Task: estimate the r2SCAN result for an O atom (bonded to 2 In, 1 Ga and 1 Zn; 2.88 Å from the defect) at an O vacancy holding one H (charge -1; as H on metal; the missing O was bonded to 2 In and 2 Zn; nearest metals Zn at 1.8 Å, In at 2.1 Å, Zn at 2.1 Å, In at 2.4 Å and Ga at 3.3 Å) in InGaZnO₄ (amorphous, quench rate = 270 K/ps) (remark: such values missed their lab check; a learned potential made the glass; it may ionize in a larger cell; metals trap two of the electrons, and in HSE06 such forms are almost never as stable as charge +1).
Answer: nuclear quadrupole coupling constant C_Q of ¹⁷O -2.43 MHz and EFG asymmetry parameter η 0.51